## gas-phase reaction SnMe3(NHtBu) → SnMe3(NH2) + Me2C=CH2
transition-state theory on ωB97M-V//PBE0-D3(BJ) results
remark: not checked against measurements
log10 of the high-pressure rate constant in s⁻¹ (200 °C): -16.3
log10 of the high-pressure rate constant in s⁻¹ (300 °C): -11.1
log10 of the high-pressure rate constant in s⁻¹ (400 °C): -7.5

## the gas-phase reaction Mo(OEt)4 → MoH(OEt)3 + MeCHO
transition-state theory on PBE0-D3(BJ)//ωB97M-V results
remark: not checked against measurements; the saddle lies below the separated products
log10 of the high-pressure rate constant in s⁻¹ (200 °C): -1.1
log10 of the high-pressure rate constant in s⁻¹ (300 °C): 1.4
log10 of the high-pressure rate constant in s⁻¹ (400 °C): 3.2

## gas-phase reaction Hf(iPr)4 → HfH(iPr)3 + propene
transition-state theory on r²SCAN-D4//PBE0-D3(BJ) results
remark: not checked against measurements; the saddle lies below the separated products
log10 of the high-pressure rate constant in s⁻¹ (200 °C): 0.3
log10 of the high-pressure rate constant in s⁻¹ (300 °C): 2.4
log10 of the high-pressure rate constant in s⁻¹ (400 °C): 4.0

## gas-phase reaction HfEtCl3 → HfHCl3 + C2H4
transition-state theory on r²SCAN-D4//PBE0-D3(BJ) results
remark: not checked against measurements; the saddle lies below the separated products
log10 of the high-pressure rate constant in s⁻¹ (200 °C): -2.1
log10 of the high-pressure rate constant in s⁻¹ (300 °C): 0.5
log10 of the high-pressure rate constant in s⁻¹ (400 °C): 2.3